Calculated properties

Calculations on AgIr3O9 (P21/m) with DFT-r2SCAN yield a V<sub>zz</sub>(Ag) of 2.38 ×10²¹ V/m² and a η of the EFG at Ag of 0.03.
Calculations on Co on AlGaSb<sub>2</sub>(110) with DFT-r2SCAN yield an interfacial energy γ of 1.25 J/m^2.
With DFT-r2SCAN, we obtain for orthorhombic Co<sub>2</sub>TiY<sub>2</sub> (Immm, orthorhombic) a Weiss temperature of 344 K.
Calculations on Si<sub>3</sub>Ge(112) [P-4m2] [diamond structure (110)] with a CuAlS<sub>2</sub>(110) [I-42d] overlayer with r2SCAN+rVV10 yield a potential step due to the interface dipole of -0.13 eV.
Calculations on a Si-for-Al substitution (SiAl) in monoclinic NbAlBaO<sub>5</sub> (C2/c, monoclinic) (optimal growth conditions for forming the defect) with r2SCAN with HSE06 band edges (remark: further charges may be stable) yield a formation energy at the VBM for charge state 0 of 0.36 eV.
With DFT-r2SCAN, we obtain for Mg8CuAu2 (C2/m) an absolute value of eQV_zz/h at the gold nucleus of 107 MHz and a maximum gold nuclear quadrupole resonance (NQR) frequency of 59.5 MHz.
With r2SCAN+rVV10, we obtain for trigonal InGeAsS (P3m1, trigonal) a root-mean-square displacement of In along one axis at 0 K of 0.043 Å, a root-mean-square displacement of Ge along one axis at 0 K of 0.044 Å, a root-mean-square displacement of As along one axis at 0 K of 0.044 Å and a root-mean-square displacement of S along one axis at 0 K of 0.054 Å.
With r2SCAN + spin-orbit coupling, we obtain for Ba2CdAs2 (Cmc21) (remark: The undoped crystal's own electrons and holes change the coefficient by 10 μV/K or more up to 10¹⁸ per cm³ at 900 K, and the second set's often at heavier doping and lower temperature too. Those values hang on the gap, and on giving electrons and holes the same relaxation time. r2SCAN usually makes a gap too narrow. HSE06 gives these bands a gap of 1.03 eV) a Seebeck tensor component S<sub>aa</sub> at 600 K without doping of -9 uV/K.